Calculated properties

Ti4Mo3Rh (No. 47)
functional: r2SCAN meta-GGA
calculated energy gap: 0.00 eV